Computed values

formula; space group; theory; contrast for dense lines and spaces on the mask [%]; best focus (BF) difference between two pitches on the photomask [nm]
TcOs2Al3Ge2; P4/mmm; Meep, on r2SCAN; 94.6; 5.7
TaTi₂B₄; Imm2; Meep, on r2SCAN; 97.0; 5.8
La6BiS7; R3; Meep, on r2SCAN; 96.5; 5.9
Sn₄Pt₄HfLu₃; P6̄2m; Meep, on r2SCAN; 94.6; 7.0
Ir₄BaB₄; P4₂/n; Meep, on r2SCAN; 97.7; 5.6
W₂TaHg₃S₆; Pmc2₁; Meep, on r2SCAN+rVV10; 96.3; 5.1
SnIn₃O₆; R3̄; Meep, on r2SCAN; 99.9; 15.9
WFeB; Pnma; Meep, on r2SCAN; 94.5; 5.9
IrPdIn2; P21; Meep, on r2SCAN+rVV10; 95.4; 6.4
VTa₂N₃; P6̄2m; Meep, on r2SCAN; 99.2; 7.4
Sn₂In₂Pt₁₅Th; P4/mmm; Meep, on r2SCAN; 96.2; 6.0
Cu₃Si₂; R3̄m; Meep, on r2SCAN; 92.1; 11.1
Al₅Se₈; R3̄m; Meep, on r2SCAN+rVV10; 97.6; 5.4
BiRhMg; Pnma; Meep, on r2SCAN+rVV10; 93.8; 7.9
SnInTa₄B₄; P6̄m2; Meep, on r2SCAN; 94.3; 7.0
ZnHf4Se8; F-43m; Meep, on r2SCAN; 96.9; 5.3
TaNbAs2; Imm2; Meep, on r2SCAN; 94.0; 5.3
MnOs2Al3Ge2; P4/mmm; Meep, on r2SCAN; 93.6; 6.3
CuTaSi; I4/mmm; Meep, on r2SCAN; 95.4; 5.4
BaIr4Ge4; I4/m; Meep, on r2SCAN; 97.8; 5.6
Re₄PrB₄; P4₂/n; Meep, on r2SCAN; 95.1; 5.4
TaIrAl; Cmcm; Meep, on r2SCAN; 96.5; 5.2
Nb₁₀Bi₂O₇; I4/mmm; Meep, on r2SCAN; 93.8; 7.3
AgOs₂B₃; P3̄m1; Meep, on r2SCAN+rVV10; 97.1; 5.4
AlB2; R-3m; Meep, on r2SCAN; 98.6; 6.5